According to HSE06, $\mathrm{Cl_{O}}$-$\mathrm{Y_{Zr}}$ in monoclinic zirconium(IV) oxide (charge -1, spin 1/2, on the O site with 3 Zr at a mean 2.09 Å, about C1 symmetry, nucleus: Zr with 7 O at 2.06 to 2.29 Å, 3.11 Å from the atom with the most spin) (remark: not checked against measurements; the sign means little, as η is near 1) has an e²qQ/h (⁹¹Zr) of 8.90 MHz and an asymmetry parameter η of 0.97.